the gas-phase ligand-exchange reaction PtHCl(CO)₂ + BH₃ → PtH₂(CO)₂ + BH₂Cl was studied in ωB97X-D3(BJ), where its length of the reacting Pt–Cl bond in the first reactant equals 2.29 angstrom, its Mayer bond order (MBO) of the reactive Pt–Cl bond in the first reactant equals 0.80, its q_Hirshfeld(Pt) in the first reactant equals 0.22 e, its length of the reacting B–H bond in the second reactant equals 1.20 angstrom, its Mayer bond order of the reacting B-H bond in the second reactant equals 0.98 and its Hirshfeld partial charge on the B atom of the second reactant equals 0.18 e.